Calculated properties

crystal & system & functional & remark & result \\
\hline
the reaction H2O* + O* → 2 OH* on Rh(211) precovered with 7.5 O per nm² & 1.07 nm² cell & rev-vdW-DF2 & the layer rearranges into a higher form than its reference, and a lower one may exist & O-H distance in the transition state (breaking bond) 1.30 Å; H-O distance in the transition state (forming bond) 1.15 Å; magnitude of the transition state's imaginary frequency (rigid slab) 590 cm-1; net Bader charge on the adsorbate in the transition state -0.75 e; zero-point correction to the forward barrier -0.10 eV \\
H2O* → OH* + H* on Ir(211) already carrying 1.8 × 10¹⁴ CH2CHCH2/cm² & slab area 1.09 × 10⁻¹⁴ cm² per cell & rev-vdW-DF2 & - & O-H distance in the transition state (breaking bond) 1.38 Å; magnitude of the transition state's imaginary frequency (rigid slab) 1078 cm-1; net Bader charge on the adsorbate in the transition state -0.19 e; zero-point correction to the forward barrier -0.18 eV \\
the reaction H2O* → OH* + H* on Si-terminated PtSi(011) (axes b < a < c) precovered with 7.6 O per nm² & 1.58 nm² cell & rev-vdW-DF2 & the layer has a lower arrangement that the search missed; the surface itself rearranges; counts from the reactant's rearranged layer; may include a further rebuilding of the surface & O-H distance in the transition state (breaking bond) 1.32 Å; magnitude of the transition state's imaginary frequency (rigid slab) 991 cm-1; net Bader charge on the adsorbate in the transition state -0.32 e; zero-point correction to the forward barrier -0.16 eV \\
reaction HCOOH* → HCOO* + H* on Ru(0001) precovered with 2.9 TMM per nm² & 1.02 nm² cell, tmm: trimethylenemethane & rev-vdW-DF2 & the barrier may be too high, as the path starts above the reactants' lowest state & O-H distance in the transition state (breaking bond) 1.26 Å; magnitude of the transition state's imaginary frequency (rigid slab) 1044 cm-1; net Bader charge on the adsorbate in the transition state -0.36 e; zero-point correction to the forward barrier -0.15 eV \\